[PBE] LuIr3Be2 in No. 191: compression modulus = 188 GPa
[PBE] LiErO2 in No. 141: compression modulus = 107 GPa
[r2SCAN] Na3Os2O7 in I4/mmm: compression modulus = 138 GPa
[r²SCAN+rVV10] BiCuS2 in Pnma: compression modulus = 61 GPa